Computed values

Within r²SCAN, LaAlSi (space group I-4m2) is found to have a volume-normalised absorption cross-section of a small spherical particle in water over 400–700 nm of 16 μm²/μm³ and a volume-normalised absorption cross-section of a small spherical particle in water over 700–1350 nm of 5.6 μm²/μm³.